First-principles data

the gas-phase ligand exchange TiH3Br + SiH4 → TiH4 + SiH3Br | collision-limit rate theory on ωB97M-V//ωB97X-D3(BJ) (remark: not checked against measurements; no saddle was found, and the real rate may be far lower) | upper bound on log10(reaction probability per collision) at 100 °C (high-pressure limit): -17.2 | upper bound on log10(reaction probability per collision) at 200 °C (high-pressure limit): -13.6 | upper bound on log10(reaction probability per collision) at 300 °C (high-pressure limit): -11.3 | upper bound on log10(reaction probability per collision) at 400 °C (high-pressure limit): -9.6
Ru(NH$_{2}$)$_{2}$Cl$_{2}$ + NH$_{3}$ → Ru(NH$_{2}$)$_{3}$Cl + HCl (gas-phase protonolysis) | collision-limit rate theory on ωB97M-V//ωB97X-D3(BJ) (remark: this method missed its lab check on rates; no saddle was found, and the real rate may be far lower; the pair may be trapped as a complex) | upper bound on log10(reaction probability per collision) at 100 °C (high-pressure limit): -6.9 | upper bound on log10(reaction probability per collision) at 200 °C (high-pressure limit): -5.5 | upper bound on log10(reaction probability per collision) at 300 °C (high-pressure limit): -4.7 | upper bound on log10(reaction probability per collision) at 400 °C (high-pressure limit): -4.0
Ti(CH$_{3}$)$_{3}$Br + Al(CH$_{3}$)$_{3}$ → Ti(CH$_{3}$)$_{4}$ + Al(CH$_{3}$)$_{2}$Br (gas-phase ligand exchange) | collision-limit rate theory on ωB97M-V//ωB97X-D3(BJ) (remark: not checked against measurements; no saddle was found, and the real rate may be far lower) | upper bound on log10(reaction probability per collision) at 100 °C (high-pressure limit): -4.2 | upper bound on log10(reaction probability per collision) at 200 °C (high-pressure limit): -3.3 | upper bound on log10(reaction probability per collision) at 300 °C (high-pressure limit): -2.7 | upper bound on log10(reaction probability per collision) at 400 °C (high-pressure limit): -2.3
gas-phase ligand exchange CuI + Al(N(CH3)2)3 → Cu(N(CH3)2) + Al(N(CH3)2)2I | collision-limit rate theory on ωB97M-V//ωB97X-D3(BJ) (remark: not checked against measurements; no saddle was found, and the real rate may be far lower; the pair may be trapped as a complex) | upper bound on log10(reaction probability per collision) at 100 °C (high-pressure limit): -15.8 | upper bound on log10(reaction probability per collision) at 200 °C (high-pressure limit): -12.1 | upper bound on log10(reaction probability per collision) at 300 °C (high-pressure limit): -9.6 | upper bound on log10(reaction probability per collision) at 400 °C (high-pressure limit): -7.9
the gas-phase protolysis InCl3 + H2O2 → In(OOH)Cl2 + HCl | collision-limit rate theory on ωB97M-V//ωB97X-D3(BJ) (remark: this method missed its lab check on rates; no saddle was found, and the real rate may be far lower) | upper bound on log10(reaction probability per collision) at 100 °C (high-pressure limit): -11.3 | upper bound on log10(reaction probability per collision) at 200 °C (high-pressure limit): -8.9 | upper bound on log10(reaction probability per collision) at 300 °C (high-pressure limit): -7.4 | upper bound on log10(reaction probability per collision) at 400 °C (high-pressure limit): -6.3
TaH$_{3}$F$_{2}$ + H$_{2}$ → TaH$_{4}$F + HF (gas-phase protonolysis) | collision-limit rate theory on ωB97M-V//ωB97X-D3(BJ) (remark: this method missed its lab check on rates; no saddle was found, and the real rate may be far lower) | upper bound on log10(reaction probability per collision) at 100 °C (high-pressure limit): -29.2 | upper bound on log10(reaction probability per collision) at 200 °C (high-pressure limit): -22.8 | upper bound on log10(reaction probability per collision) at 300 °C (high-pressure limit): -18.6 | upper bound on log10(reaction probability per collision) at 400 °C (high-pressure limit): -15.6
Ta(CH$_{3}$O)$_{2}$F$_{3}$ + CH$_{3}$OH → Ta(CH$_{3}$O)$_{3}$F$_{2}$ + HF (gas-phase protonolysis) | collision-limit rate theory on ωB97M-V//ωB97X-D3(BJ) (remark: this method missed its lab check on rates; no saddle was found, and the real rate may be far lower) | upper bound on log10(reaction probability per collision) at 100 °C (high-pressure limit): -5.0 | upper bound on log10(reaction probability per collision) at 200 °C (high-pressure limit): -4.2 | upper bound on log10(reaction probability per collision) at 300 °C (high-pressure limit): -3.7 | upper bound on log10(reaction probability per collision) at 400 °C (high-pressure limit): -3.4
the gas-phase protolysis Rh(acac)(cod) + H2O2 → Rh(OOH)(cod) + Hacac, Hacac: acetylacetone (enol), acac: acetylacetonate, cod: 1,5-cyclooctadiene | collision-limit rate theory on ωB97M-V//ωB97X-D3(BJ) (remark: this method missed its lab check on rates; no saddle was found, and the real rate may be far lower; a second search found a slower path, over a saddle) | upper bound on log10(reaction probability per collision) at 100 °C (high-pressure limit): -12.5 | upper bound on log10(reaction probability per collision) at 200 °C (high-pressure limit): -9.6 | upper bound on log10(reaction probability per collision) at 300 °C (high-pressure limit): -7.6 | upper bound on log10(reaction probability per collision) at 400 °C (high-pressure limit): -6.3
the gas-phase protolysis ScBr3 + CH3OH → Sc(CH3O)Br2 + HBr | collision-limit rate theory on ωB97M-V//ωB97X-D3(BJ) (remark: this method missed its lab check on rates; no saddle was found, and the real rate may be far lower; the pair may be trapped as a complex) | upper bound on log10(reaction probability per collision) at 100 °C (high-pressure limit): -1.1 | upper bound on log10(reaction probability per collision) at 200 °C (high-pressure limit): -1.0 | upper bound on log10(reaction probability per collision) at 300 °C (high-pressure limit): -0.9 | upper bound on log10(reaction probability per collision) at 400 °C (high-pressure limit): -0.8
the gas-phase protolysis SnCl2 + CH3CH(CH3)OH → Sn(CH3CH(CH3)O)Cl + HCl | collision-limit rate theory on ωB97M-V//ωB97X-D3(BJ) (remark: this method missed its lab check on rates; no saddle was found, and the real rate may be far lower) | upper bound on log10(reaction probability per collision) at 100 °C (high-pressure limit): -8.0 | upper bound on log10(reaction probability per collision) at 200 °C (high-pressure limit): -6.6 | upper bound on log10(reaction probability per collision) at 300 °C (high-pressure limit): -5.8 | upper bound on log10(reaction probability per collision) at 400 °C (high-pressure limit): -5.2